DFT results

Formula & Case & Theory & Remark & Result \\
\hline
reaction of the OH⁻ anion with GeH(GeH3)(SiH3)–SiH3 (model compound for SiGe) that cleaves the Ge–Si linkage in water & 3 more waters included explicitly, 1 mol dm⁻³ etchant, proceeds directly with no adduct & PBE0-D3(BJ)/SMD//B3LYP-D4 & this method missed its lab check; ωB97M-V's barriers for Ge and SiGe are far above those from measured etch rates & ΔG‡ at 25 °C (maximum rise in G from the reactants or any prior minimum) 132.1 kJ mol⁻¹; log10 of the per-bond transition state theory rate in s⁻¹ at 25 °C in 1 M etchant -10.3 \\
Cl-covered Si(001)-2×1 & reaction Ge2H6(g) + Cl* → GeH3* + GeH3Cl(g) (exchange with a surface group; the two bonds swap partners) at a surface Si atom, 2.36 nm² cell & HSE06-D3(BJ)//r2SCAN+rVV10 & not checked against measurements; other bonds change too; the product isn't quite the equation's & reverse activation barrier measured from the adsorbed final state 0.64 eV \\